inverse perovskite Sr3GeO (Pnma), at 600 kelvin | r²SCAN+rVV10 | frequency ω at which the normalized cumulative κL reaches 50%: 49 cm-1 | frequency ω at which the normalized cumulative κL reaches 90%: 203 cm-1